First-principles data

At the RPBE on rescaled rev-vdW-DF2 geometries level, Ge-substituted Rh(111) (one host atom replaced in the top layer) (remark: the same calculation in rev-vdW-DF2 missed its lab check on pure metals) shows a substitution energy of Ge for Rh relative to bulk Ge and bulk Rh of -1.50 eV and an energy of the impurity at this site relative to the same kind of site 4.3 Å deep (negative means more stable here) of -0.93 eV.

At the harmonic transition-state theory on r²SCAN+rVV10//rev-vdW-DF2 level, the Langmuir–Hinshelwood step cyclo[CH(O)CHCHCHCH](a) + O(a) → cyclo[CCHCH(O)CHCH](a) + OH(a) over Ir(211) (remark: the same calculation in rev-vdW-DF2 missed its lab check on barriers; a much lower path may exist) shows a log10 of the forward rate constant in s⁻¹ at 200 °C, per site at unit coverages of -8.4, a log10 of the forward rate constant in s⁻¹ at 300 °C, per site at unit coverages of -4.7, a log10 of the forward rate constant in s⁻¹ at 400 °C, per site at unit coverages of -2.0 and a log10 of the reverse rate coefficient in s⁻¹ per surface site at 300 °C, for unit coverages of the reacting species of 1.1.